Calculated properties

Task: estimate the r2SCAN on r2SCAN+rVV10 geometries result for an F atom (bonded to Mo; F-Mo 1.84 Å) of intact adsorbed MoF6 on clean m-HfO₂(001) (coverage 0.95 per nm²) (remark: the surface is metastable, as it has a lower form; partly dissociated, with a bond stretched by over 18%; at best metastable, as a reacted form is lower; a bond of the surface opens).
Answer: Bader atomic charge q(F) in the electronic ground state -0.53 e

Task: estimate the r2SCAN molecular dynamics result for one impact of a neutral 50 eV Ar atom on reconstructed a-SiO₂ surface with F (incident along the normal, on a line that passes 0.81 Å from F at the top and 1.47 Å from Si 1.3 Å below the top, slab at 0 K) (remark: not checked against measurements; a longer run might end differently; one trajectory, not a mean; a learned potential made the glass).
Answer: relaxed final depth of the retained Ar beneath the highest host atom (above = negative) 0.2 Å, distance from the Ar that stays to the nearest O atom (after relaxing) 3.33 Å, number of unrestored bonds in the slab between the remaining atoms, after relaxing 2 and number of bonds formed anew between the slab's remaining atoms, relaxed structure 1